{"compound": "Ga3IrY4", "space_group": "Pmm2", "method": "r2SCAN", "states at Fermi level with spin-orbit coupling [per eV per atom]": 0.77}
{"compound": "Mg3ReN4", "space_group": "Pmn21", "method": "r2SCAN", "nearest neighbours (Re–N) [Å]": 1.86, "nearest neighbours (Mg–N) [Å]": 2.06}
{"compound": "AuZnO2", "space_group": "R-3m", "method": "r2SCAN", "permittivity at 633 nm (ε1)": -2.2, "permittivity at 633 nm (ε2)": 1.7}
{"compound": "C9H22ClNO6", "space_group": "P-1", "method": "r2SCAN", "r2SCAN gap without the coupling [eV]": 6.24}
{"compound": "eta-Co6W6C", "method": "r2SCAN", "magnetisation [T]": 0.69, "spin polarisation at Fermi level [%]": -29}
{"compound": "CsNa2PuCl6", "space_group": "R3", "method": "r2SCAN+rVV10", "magnetisation [T]": 0.20}
{"compound": "IrFe3La4Si4", "space_group": "P-4m2", "method": "r2SCAN", "states at the Fermi level [per eV per atom]": 0.67}
{"compound": "Al2Pd2Ca", "space_group": "I4/mmm", "method": "r2SCAN", "permittivity at 633 nm (ε1)": -14, "permittivity at 633 nm (ε2)": 8.4}
{"compound": "C7H9FN2O2", "space_group": "P-1", "method": "r2SCAN+rVV10", "mean Bader charge (C) [e]": 0.69, "mean Bader charge (H) [e]": 0.10, "mean Bader charge (O) [e]": -1.20, "mean Bader charge (N) [e]": -1.32, "mean Bader charge (F) [e]": -0.69}
{"compound": "ReEr2C2", "space_group": "Pnma", "method": "r2SCAN", "resistivity times mean free path along worst axis [×10⁻¹⁶ Ω m²]": 32.2}
{"compound": "Ti4TaBi2", "space_group": "I4/mcm", "method": "r2SCAN", "plasma frequency [eV]": 1.60, "rms Fermi velocity [×10⁵ m/s]": 1.74, "resistivity times mean free path [×10⁻¹⁶ Ω m²]": 37.0, "lowest plasma frequency [eV]": 1.29, "highest plasma frequency [eV]": 2.09, "resistivity times mean free path along best axis [×10⁻¹⁶ Ω m²]": 23.7}
{"compound": "MgPt2Cu", "space_group": "P4/mmm", "method": "r2SCAN", "unscreened plasma energy of free electrons [eV]": 6.54, "least unscreened plasma energy over polarisations [eV]": 6.27, "lowest plasmon [eV]": 16.97, "plasmonic quality −ε1/ε2 at 633 nm": 0.33, "sunlight absorbed by an opaque piece [%]": 34, "daylight through a 10 nm film [%]": 26}